Computed values

6H-SiC [P63mc], (11-20) surface by HSE06, as a correction to r2SCAN+rVV10 => ionisation energy by HSE06 6.49 eV, electron affinity by HSE06 at the most stable face 3.57 eV; vs experiment: SiC (6H, P63mc): electron affinity = 3.7 eV (300 K); SiC (phase not stated): ionisation energy = 6.46 eV (p-type; sum of electron affinity and band gap)
As₃₂Be₁₆PdSn₁₅ [P4̄] by r2SCAN meta-GGA => largest atomic moment 0.23 μB, magnetisation 0.00 T, size of the spin polarisation at Fermi level 0.00 %, lead of parallel spins over the best other order -13 meV per magnetic atom
Ta2NbC3 [P-3m1] by r2SCAN meta-GGA => volume 11 Å³/atom
(112) NbPRu surface [Pnma] by r2SCAN meta-GGA => work function 4.4 eV
HfS₄Sr₂ [Pbam] by r2SCAN meta-GGA => volume 25 Å³/atom
CdMg₃S₁₆Zn₁₂ [I4̄3m] by evGW0 => calculated band gap 4.0 eV
wolframite-type MgO₄W [P2/c] by r2SCAN+U => shear modulus 70 GPa, Young's modulus 182 GPa
Fe₅Ni₇ [C2/m] by r2SCAN+rVV10 => volume 11 Å³/atom
(100) O₄TiV₂ surface [Fd3̄m], on: cation by r2SCAN+U (remark: with the H2O split) => adsorption energy of H2O on a metal or metalloid ion -1.60 eV, adsorption energy of H2O on a metal or metalloid ion less that of NH3 -0.42 eV
In16BiAs15 [I-43m] by r2SCAN+rVV10 => density 5.74 g/cm³, energy above competing phases 8 meV/atom, cohesive energy 3.17 eV/atom
half-Heusler ScPtSb [F-43m], (110) surface, atoms: as cut, against: CdTe by band alignment in G0W0 (on r2SCAN's bands) => barrier for electrons from CdTe by G0W0 0.83 eV, barrier for holes from CdTe by G0W0 -1.83 eV, limiting barrier from CdTe by G0W0 -1.83 eV
BiDyPt [F4̄3m], interstitial C (Cᵢ) by r2SCAN meta-GGA (remark: 4f moments left out) => binding energy of one added C atom -4.09 eV, volume that one added C atom takes up 9.8 Å³, change of the cell's net moment with one C atom added 0.00 μB
InAlBi2 [I-42d], (110) surface by DFT (PBEsol) => ionization energy 4.2 eV
Cr8SnMo7F48 [R-3] by r2SCAN+U => density 4.22 g/cm³, energy above competing phases 17 meV/atom
GaHfRh [P6̄2m] by r2SCAN meta-GGA => calculated band gap 0.0 eV
(114) Co₃Ga₂Ge₂ surface [Immm] by r2SCAN+rVV10 => work function 4.8 eV
Cr₂F₁₂Mg [P1̄] by r2SCAN+rVV10 => density 3.35 g/cm³, energy above competing phases -3 meV/atom, cohesive energy 4.06 eV/atom
Cu₂Ga₂SeTe₃ [C2] by r2SCAN+rVV10 => volume 26 Å³/atom
AlInRaSe₄ [P4/nbm] by r2SCAN+rVV10 => hole mass in the lightest direction 0.99 mₑ, hole mass in the heaviest direction 1.27 mₑ, distance from the holes' edge to the other spin's 0.00 eV, holes' distance to the next band at their edge 0.00 eV
(011̄2) BaHgO₂ surface [R3̄m] by r2SCAN meta-GGA => ionization energy 4.6 eV
chalcopyrite As₂MgSn [I4̄2d] by r2SCAN+rVV10 => elongation of the equilibrium shape 1.015, flatness of the equilibrium shape 1, share of the equilibrium shape on its main form of face 41 %, mean surface energy of the equilibrium shape 0.81 J/m², formation energy of a 5 nm particle -0.229 eV per atom, sphericity of the equilibrium shape 0.95
Na₃Te₄U [P2/c] by r2SCAN meta-GGA => largest atomic moment 1.73 μB, magnetisation 0.00 T, lead of parallel spins over the best other order -33 meV per magnetic atom
B2 GaRu [Pm3̄m] by derived from VASP (r2SCAN), and from the RPA on the lowest face (on RPBE's orbitals, with r2SCAN's relaxation) => ratio of shear modulus times atomic spacing to surface energy by the RPA 11.23
(011̄2) Ag₃Se₈Sn₃ surface [R3̄m] by r2SCAN+rVV10 => surface energy 0.4 J/m2